Computed values

Hf₅MoRu₄ (No. 123) was studied in DFT-PBEsol, where its volume equals 17 Å³/atom.

Al₃Ga₂N₅ (No. 139) was studied in DFT (LDA), where its volume equals 9 Å³/atom.

CaPd₂Sn (No. 33) was studied in MACE-MPA-0 (machine-learned potential), where its volume equals 22 Å³/atom.

TaRh2 (C2/m) was studied in MACE-MPA-0 (machine-learned potential), where its volume equals 15 Å³/atom.

Mo3PtSe2S2Te4 (Cm) was studied in PET-MAD-S 1.6 (machine-learned potential), where its volume equals 23 Å³/atom.

LuCuIn (P-62m) was studied in r²SCAN+D3(BJ)-ATM, where its volume equals 20 Å³/atom.

Within r²SCAN+D3(BJ), Bi2Sb2STe5 (P2/m) is found to have a volume of 32 Å³/atom.

samarium oxyfluoride (SmOF) (No. 62) was studied in DFT-r2SCAN, where its volume equals 13 Å³/atom.